Computed values

When in-plane P diffusion at the Rh(111)/TiN(111) coincidence interface (Ti-terminated TiN) (lattices matched 16:13 by surface cells, in-plane rotation 13.9°, TiN lattice strained to fit by -0.4% and -0.4%) is calculated with DFT (PBEsol) (remark: the same calculation in r2SCAN missed its lab check; an idealized interface), the energy difference between substitutional P and the most stable state of P there is 0.00 eV and the ΔE_int for P (interstitial or interstitialcy, relative to the most stable P state there) is 1.46 eV.